With HSE06, we obtain for HgP2 (space group P-3m1) a calculated band gap of 0.17 eV.

Calculations on SiTeS (space group P21/c) with r2SCAN+rVV10 yield a largest eigenvalue of κ_lat (r2SCAN, phonon BTE, T = 300 K) of 3.23 W/mK.